Computed values

amorphous SiO2 surface bearing 4.1 OH groups per nm², (cyclopentadienyl)trimethoxohafnium adsorbed on a full inhibitor layer of bis(dimethylamino)dimethylsilane (bound by SiMe2(NMe2)2 + H* → SiC4H12N* + C2H7N; 2.1 per nm²), A = 1.45 nm² per cell
functional: r²SCAN+rVV10
remark: not checked against measurements; one patch of a glass that a learned potential made; the slab has a lower form
energy change on adsorption of the intact molecule (negative if bound): -0.76 eV